{"compound": "gaseous MoF3", "system": "name: molybdenum trifluoride", "method": "ωB97M-V//ωB97X-D3(BJ)", "Mo 4d share of the orbital emptied by vertical ionization [%]": 78, "F 2p share of the orbital emptied by vertical ionization [%]": 18, "root-mean-square radius of the orbital emptied by vertical ionization [Å]": 1.2}